Calculations on Sn₂CoY₃ (Pnma, orthorhombic) with r2SCAN yield a 4d-projected electron count per Y site in the occupied bands of 2.0, an yttrium 4d band centre (filled states only, Fermi level at zero) of -1.90 eV, a 3d-projected electron count per Co site in the occupied bands of 7.8, a cobalt 3d band centre (filled states only, Fermi level at zero) of -2.01 eV, a 5s-projected electron count per Sn site in the occupied bands of 1.3 and a tin 5s band centre (filled states only, Fermi level at zero) of -7.68 eV.

With r2SCAN+rVV10, we obtain for Tl2Pb2Se3 (C2/m) a 6s-projected electron count per Tl site in the occupied bands of 1.8, an occupied Tl 6s band center relative to the valence band maximum of -5.06 eV, a 6p-projected electron count per Tl site in the occupied bands of 1.2, a 6s-projected electron count per Pb site in the occupied bands of 1.9, an occupied Pb 6s band center relative to the valence band maximum of -7.68 eV and a 6p-projected electron count per Pb site in the occupied bands of 1.7.

Calculations on IrLa₂Te (R3̄m, rhombohedral) with r2SCAN+rVV10 yield a 5s-projected electron count per Te site in the occupied bands of 1.6, a tellurium 5s band centre (filled states only, Fermi level at zero) of -11.33 eV, a 5p-projected electron count per Te site in the occupied bands of 4.4 and a tellurium 5p band centre (filled states only, Fermi level at zero) of -2.98 eV.

With r2SCAN, we obtain for Ni5CuIn2 (Pbam) a 3d-projected electron count per Ni site in the occupied bands of 8.9, a nickel 3d band centre (filled states only, Fermi level at zero) of -1.53 eV, a 3d-projected electron count per Cu site in the occupied bands of 9.7, a copper 3d band centre (filled states only, Fermi level at zero) of -3.01 eV, a 5s-projected electron count per In site in the occupied bands of 1.3 and an indium 5s band centre (filled states only, Fermi level at zero) of -6.58 eV.

Calculations on AlCu₁₄Co (Amm2, orthorhombic) with r2SCAN yield a 3d-projected electron count per Co site in the occupied bands of 7.9, a cobalt 3d band centre (filled states only, Fermi level at zero) of -2.18 eV, a 3d-projected electron count per Cu site in the occupied bands of 9.8, a copper 3d band centre (filled states only, Fermi level at zero) of -3.11 eV, a 3p-projected electron count per Al site in the occupied bands of 2.8 and an aluminum 3p band centre (filled states only, Fermi level at zero) of -4.24 eV.

Calculations on In₃RuY₃Si₂ (P6̄2m, hexagonal) with r2SCAN yield a 4d-projected electron count per Y site in the occupied bands of 2.1, an yttrium 4d band centre (filled states only, Fermi level at zero) of -2.37 eV, a 4d-projected electron count per Ru site in the occupied bands of 7.5, a ruthenium 4d band centre (filled states only, Fermi level at zero) of -1.57 eV, a 5s-projected electron count per In site in the occupied bands of 1.0 and an indium 5s band centre (filled states only, Fermi level at zero) of -6.20 eV.

With r2SCAN, we obtain for SnAu₃Ag₂ (Cmmm, orthorhombic) a 5p-projected electron count per Sn site in the occupied bands of 2.9 and a tin 5p band centre (filled states only, Fermi level at zero) of -4.03 eV.

With r2SCAN+U, we obtain for Fe₃CaSi₄O₁₂ (C2, monoclinic) a 3d-projected electron count per Fe site in the occupied bands of 6.2, an occupied Fe 3d band center relative to the valence band maximum of -3.72 eV, a 3p-projected electron count per Si site in the occupied bands of 0.9, an occupied Si 3p band center relative to the valence band maximum of -6.82 eV, a 2p-projected electron count per O site in the occupied bands of 5.2 and an occupied O 2p band center relative to the valence band maximum of -5.07 eV.